Simulation summary

According to r2SCAN, BiAsTa2O8 [P-1] has a calculated band gap Eg of 3.23 eV.
At the PBEsol level, VFe4AlSi2 [R-3m] (-0.75% (10-10) biaxial strain) shows a calculated band gap Eg of 0.24 eV.
At the B3LYP level, LuO2 [C2/m] shows a calculated band gap Eg of 6.21 eV.
At the WC level, Sn5S2SeTe2 [C2/m] (on the lattice of Pb5S2SeTe2) shows a calculated band gap Eg of 0.00 eV.
At the HSE06 level, CaBi2S4 [C2/m] shows a calculated band gap Eg of 2.05 eV.
According to LAK, SnGeO4 [I-4m2] (under an applied pressure of 20 GPa) has a calculated band gap Eg of 3.25 eV.
At the TPSS level, Ta4Ga2CN [P-3m1] (lattice parameters set to Ta4Al2CN values) shows a calculated band gap Eg of 0.00 eV.
According to HSEsol, CoNiAl2 [Cm] (on the lattice of PtNiAl2) has a calculated band gap Eg of 0.00 eV.